Relaxed structures from a DFT study of iPrOH adsorbed on chlorinated rutile TiO2(110), with 2.6 terminal Cl and 2.6 bridging Cl per nm²

They can include metastable forms and reference structures, such as a clean host or a free molecule. Learned potentials proposed many of the starting structures, and made any amorphous part.

A slab (C3Cl6H20O76Ti36), relaxed in r2SCAN+rVV10 with the first 54 atoms held:
141
Lattice="10.9719 0 0 3.3121 10.4601 0 0 0 32" pbc="T T F"
H 0.694 0.504 5
H 3.074 2.247 5
H 5.455 3.991 5
H 7.835 5.734 5
H 10.216 7.477 5
H 12.597 9.221 5
H 6.2 1.511 5.433
O 2.484 1.582 5.391
O 4.865 3.325 5.391
H 8.581 3.255 5.433
H 10.962 4.998 5.433
O 7.245 5.068 5.391
H 2.371 6.741 5.433
O 9.626 6.812 5.391
H 4.751 8.485 5.433
O 12.007 8.555 5.391
H 7.132 10.228 5.433
O 3.415 10.299 5.391
O 6.676 0.872 6.001
O 9.057 2.615 6.001
O 11.438 4.358 6.001
O 2.846 6.102 6.001
O 5.227 7.845 6.001
O 7.608 9.588 6.001
Ti 0 0 7.27
Ti 5.486 0 7.27
O 9.032 0.152 7.27
O 4.321 1.591 7.27
Ti 2.381 1.743 7.27
Ti 7.867 1.743 7.27
O 11.413 1.895 7.27
O 6.701 3.335 7.27
Ti 4.761 3.487 7.27
Ti 10.247 3.487 7.27
O 2.821 3.639 7.27
O 9.082 5.078 7.27
Ti 1.656 5.23 7.27
Ti 7.142 5.23 7.27
O 5.202 5.382 7.27
O 11.463 6.821 7.27
Ti 4.037 6.973 7.27
Ti 9.523 6.973 7.27
O 7.583 7.125 7.27
O 2.871 8.565 7.27
Ti 6.417 8.717 7.27
Ti 11.903 8.717 7.27
O 9.963 8.869 7.27
O 5.252 10.308 7.27
O 6.676 0.872 8.538
O 9.057 2.615 8.538
O 11.438 4.358 8.538
O 2.846 6.102 8.538
O 5.227 7.845 8.538
O 7.608 9.588 8.538
O 2.419 1.744 9.296
O 4.764 3.456 9.293
O 7.164 5.218 9.27
O 9.56 6.979 9.293
O 11.904 8.7 9.29
O 3.335 10.454 9.272
Ti 8.372 6.121 10.435
Ti 13.093 9.562 10.405
O 8.627 0.712 10.532
Ti 1.282 0.914 10.471
O 10.997 2.451 10.529
Ti 9.075 2.617 10.548
O 7.137 2.752 10.542
O 2.418 4.202 10.536
Ti 5.903 4.305 10.451
O 9.506 4.492 10.539
O 4.802 5.946 10.521
Ti 2.862 6.09 10.548
O 11.894 6.245 10.542
O 7.182 7.688 10.526
O 3.3 7.989 10.53
Ti 7.616 9.581 10.526
O 5.69 9.731 10.536
Ti 6.692 0.856 10.569
O 4.764 1.008 10.57
Ti 11.462 4.348 10.587
Ti 5.235 7.836 10.643
O 9.566 9.438 10.551
Ti 3.592 2.612 10.729
Ti 10.719 7.814 10.662
O 2.379 1.718 11.842
O 4.798 3.498 11.834
O 7.165 5.219 11.76
O 9.521 6.963 11.826
O 11.937 8.722 11.837
O 3.317 10.45 11.771
O 11.467 4.346 12.495
O 2.863 6.09 12.491
O 5.229 7.843 12.538
O 7.612 9.568 12.507
O 6.713 0.875 12.58
O 9.067 2.591 12.562
Ti 7.153 5.226 13.523
Ti 3.335 10.457 13.536
Ti 7.885 1.763 13.681
O 11.412 1.862 13.831
O 6.743 3.343 13.833
Ti 10.409 3.563 13.849
O 9.076 5.064 13.8
O 5.253 5.392 13.782
O 11.456 6.83 13.807
Ti 3.947 6.888 13.788
O 7.57 7.08 13.803
O 2.896 8.588 13.843
Ti 6.483 8.732 13.807
Ti 11.919 8.738 13.77
O 9.994 8.859 13.831
O 5.225 10.273 13.827
O 9.073 0.161 13.855
O 4.343 1.597 13.871
O 2.856 3.597 13.863
Ti 1.694 5.228 13.949
Ti 9.546 6.93 13.895
Ti 8.704 10.381 13.883
Ti 2.394 1.72 14.029
Ti 4.783 3.504 14.018
O 11.474 4.37 15.026
O 2.86 6.111 15.009
O 7.593 9.553 14.996
Cl 9.087 2.692 15.642
Cl 6.671 0.803 15.654
Cl 5.269 7.785 15.663
O 11.915 8.649 15.848
H 3.364 10.002 16.007
H 11.129 8.13 16.142
Cl 2.276 1.617 16.245
Cl 4.898 3.704 16.229
Cl 9.452 6.931 16.206
H 2.603 7.788 16.721
H 9.708 0.333 16.918
C 12.92 8.638 16.926
C 13.688 9.934 16.886
H 3.396 9.98 17.738
H 11.624 7.508 18.236
C 12.187 8.442 18.234
H 11.501 9.272 18.419
H 12.909 8.401 19.049

A slab (C3Cl6H20O76Ti36), relaxed in r2SCAN+rVV10 with the first 54 atoms held:
141
Lattice="10.9719 0 0 3.3121 10.4601 0 0 0 32" pbc="T T F"
H 0.694 0.504 5
H 3.074 2.247 5
H 5.455 3.991 5
H 7.835 5.734 5
H 10.216 7.477 5
H 12.597 9.221 5
H 6.2 1.511 5.433
O 2.484 1.582 5.391
O 4.865 3.325 5.391
H 8.581 3.255 5.433
H 10.962 4.998 5.433
O 7.245 5.068 5.391
H 2.371 6.741 5.433
O 9.626 6.812 5.391
H 4.751 8.485 5.433
O 12.007 8.555 5.391
H 7.132 10.228 5.433
O 3.415 10.299 5.391
O 6.676 0.872 6.001
O 9.057 2.615 6.001
O 11.438 4.358 6.001
O 2.846 6.102 6.001
O 5.227 7.845 6.001
O 7.608 9.588 6.001
Ti 0 0 7.27
Ti 5.486 0 7.27
O 9.032 0.152 7.27
O 4.321 1.591 7.27
Ti 2.381 1.743 7.27
Ti 7.867 1.743 7.27
O 11.413 1.895 7.27
O 6.701 3.335 7.27
Ti 4.761 3.487 7.27
Ti 10.247 3.487 7.27
O 2.821 3.639 7.27
O 9.082 5.078 7.27
Ti 1.656 5.23 7.27
Ti 7.142 5.23 7.27
O 5.202 5.382 7.27
O 11.463 6.821 7.27
Ti 4.037 6.973 7.27
Ti 9.523 6.973 7.27
O 7.583 7.125 7.27
O 2.871 8.565 7.27
Ti 6.417 8.717 7.27
Ti 11.903 8.717 7.27
O 9.963 8.869 7.27
O 5.252 10.308 7.27
O 6.676 0.872 8.538
O 9.057 2.615 8.538
O 11.438 4.358 8.538
O 2.846 6.102 8.538
O 5.227 7.845 8.538
O 7.608 9.588 8.538
O 2.419 1.745 9.296
O 4.763 3.457 9.293
O 7.163 5.218 9.271
O 9.561 6.98 9.293
O 11.902 8.699 9.29
O 3.334 10.454 9.271
Ti 8.373 6.122 10.435
Ti 13.091 9.561 10.403
O 8.628 0.713 10.532
Ti 1.282 0.915 10.468
O 10.997 2.45 10.53
Ti 9.074 2.618 10.548
O 7.136 2.752 10.542
O 2.418 4.202 10.537
Ti 5.904 4.306 10.45
O 9.506 4.492 10.539
O 4.802 5.947 10.522
Ti 2.862 6.09 10.546
O 11.894 6.245 10.543
O 7.181 7.688 10.527
O 3.3 7.989 10.527
Ti 7.617 9.581 10.525
O 5.69 9.732 10.535
Ti 6.692 0.856 10.57
O 4.764 1.009 10.569
Ti 11.462 4.348 10.589
Ti 5.233 7.837 10.641
O 9.567 9.438 10.552
Ti 3.593 2.612 10.73
Ti 10.719 7.815 10.667
O 2.378 1.719 11.841
O 4.798 3.498 11.835
O 7.165 5.216 11.76
O 9.519 6.963 11.826
O 11.94 8.723 11.84
O 3.317 10.446 11.768
O 11.466 4.346 12.496
O 2.863 6.096 12.492
O 5.223 7.845 12.538
O 7.615 9.57 12.504
O 6.715 0.876 12.58
O 9.065 2.594 12.562
Ti 7.153 5.223 13.522
Ti 3.34 10.454 13.529
Ti 7.888 1.761 13.683
O 11.409 1.863 13.827
O 6.741 3.343 13.838
O 9.075 5.065 13.804
O 5.251 5.391 13.785
O 11.451 6.827 13.801
Ti 3.95 6.885 13.79
O 7.568 7.08 13.793
Ti 6.482 8.735 13.801
Ti 11.914 8.736 13.779
O 9.995 8.86 13.833
O 5.227 10.274 13.818
O 9.078 0.164 13.863
O 4.34 1.598 13.874
O 2.853 3.598 13.866
Ti 10.409 3.565 13.851
Ti 1.69 5.235 13.949
Ti 9.539 6.933 13.9
O 2.898 8.597 13.868
Ti 8.702 10.386 13.884
Ti 2.388 1.725 14.029
Ti 4.782 3.502 14.022
O 11.474 4.373 15.028
O 2.858 6.116 15.01
O 7.593 9.554 14.994
Cl 9.09 2.689 15.644
Cl 6.67 0.804 15.654
Cl 5.288 7.781 15.662
O 11.905 8.63 15.841
Cl 2.245 1.595 16.244
Cl 4.884 3.699 16.233
Cl 9.43 6.941 16.207
H 11.091 8.185 16.175
H 2.889 8.363 16.345
H 9.948 0.288 16.714
C 12.949 8.615 16.882
H 12.536 6.56 17.391
C 13.056 9.997 17.479
C 12.624 7.53 17.88
H 12.133 10.276 17.991
H 13.877 10.019 18.198
H 11.695 7.753 18.412
H 2.456 7.471 18.614

A slab (C3Cl6H20O76Ti36), relaxed in r2SCAN+rVV10 with the first 54 atoms held:
141
Lattice="10.9719 0 0 3.3121 10.4601 0 0 0 32" pbc="T T F"
H 0.694 0.504 5
H 3.074 2.247 5
H 5.455 3.991 5
H 7.835 5.734 5
H 10.216 7.477 5
H 12.597 9.221 5
H 6.2 1.511 5.433
O 2.484 1.582 5.391
O 4.865 3.325 5.391
H 8.581 3.255 5.433
H 10.962 4.998 5.433
O 7.245 5.068 5.391
H 2.371 6.741 5.433
O 9.626 6.812 5.391
H 4.751 8.485 5.433
O 12.007 8.555 5.391
H 7.132 10.228 5.433
O 3.415 10.299 5.391
O 6.676 0.872 6.001
O 9.057 2.615 6.001
O 11.438 4.358 6.001
O 2.846 6.102 6.001
O 5.227 7.845 6.001
O 7.608 9.588 6.001
Ti 0 0 7.27
Ti 5.486 0 7.27
O 9.032 0.152 7.27
O 4.321 1.591 7.27
Ti 2.381 1.743 7.27
Ti 7.867 1.743 7.27
O 11.413 1.895 7.27
O 6.701 3.335 7.27
Ti 4.761 3.487 7.27
Ti 10.247 3.487 7.27
O 2.821 3.639 7.27
O 9.082 5.078 7.27
Ti 1.656 5.23 7.27
Ti 7.142 5.23 7.27
O 5.202 5.382 7.27
O 11.463 6.821 7.27
Ti 4.037 6.973 7.27
Ti 9.523 6.973 7.27
O 7.583 7.125 7.27
O 2.871 8.565 7.27
Ti 6.417 8.717 7.27
Ti 11.903 8.717 7.27
O 9.963 8.869 7.27
O 5.252 10.308 7.27
O 6.676 0.872 8.538
O 9.057 2.615 8.538
O 11.438 4.358 8.538
O 2.846 6.102 8.538
O 5.227 7.845 8.538
O 7.608 9.588 8.538
O 2.419 1.744 9.296
O 4.764 3.456 9.293
O 7.164 5.218 9.271
O 9.561 6.98 9.294
O 11.902 8.698 9.291
O 3.334 10.453 9.271
Ti 8.374 6.121 10.435
Ti 13.09 9.56 10.403
O 8.627 0.712 10.53
Ti 1.283 0.913 10.467
O 10.997 2.45 10.528
Ti 9.076 2.618 10.548
O 7.137 2.751 10.543
O 2.418 4.202 10.536
Ti 5.904 4.305 10.451
O 9.506 4.492 10.539
O 4.802 5.946 10.521
Ti 2.863 6.093 10.546
O 11.894 6.245 10.543
O 7.181 7.688 10.526
O 3.301 7.989 10.528
Ti 7.619 9.582 10.525
O 5.69 9.731 10.536
Ti 6.693 0.857 10.569
O 4.765 1.008 10.57
Ti 11.464 4.348 10.586
Ti 5.236 7.836 10.642
O 9.567 9.438 10.552
Ti 3.592 2.612 10.73
Ti 10.719 7.814 10.669
O 2.378 1.718 11.84
O 4.799 3.498 11.835
O 7.165 5.217 11.761
O 9.519 6.963 11.828
O 11.939 8.724 11.843
O 3.315 10.448 11.767
O 11.467 4.346 12.494
O 2.864 6.095 12.49
O 5.228 7.842 12.538
O 7.615 9.567 12.505
O 6.717 0.874 12.581
O 9.066 2.591 12.562
Ti 7.154 5.223 13.523
Ti 3.339 10.455 13.528
Ti 7.888 1.759 13.684
O 11.41 1.863 13.824
O 6.742 3.341 13.838
Ti 10.41 3.564 13.848
O 9.076 5.064 13.803
O 5.253 5.39 13.785
O 11.453 6.827 13.804
Ti 3.95 6.886 13.791
O 7.57 7.079 13.8
Ti 6.482 8.734 13.803
Ti 11.916 8.732 13.782
O 9.995 8.859 13.835
O 5.227 10.272 13.818
O 9.08 0.162 13.873
O 4.34 1.596 13.873
O 2.854 3.596 13.863
Ti 1.692 5.231 13.944
Ti 9.54 6.932 13.905
O 2.9 8.595 13.861
Ti 8.702 10.383 13.883
Ti 2.389 1.722 14.029
Ti 4.783 3.502 14.02
O 11.476 4.372 15.025
O 2.861 6.109 15.006
O 7.593 9.553 14.995
Cl 9.091 2.692 15.643
Cl 6.667 0.806 15.654
Cl 5.279 7.782 15.664
O 11.918 8.623 15.846
Cl 2.243 1.592 16.244
Cl 4.882 3.697 16.232
Cl 9.442 6.936 16.212
H 11.113 8.168 16.188
H 2.91 8.687 16.366
C 12.936 8.709 16.907
H 9.529 0.406 16.961
H 12.901 6.573 17.223
C 12.773 10.018 17.641
C 12.818 7.494 17.798
H 11.809 10.06 18.153
H 11.868 7.501 18.338
H 13.565 10.114 18.386
H 2.651 7.513 18.534
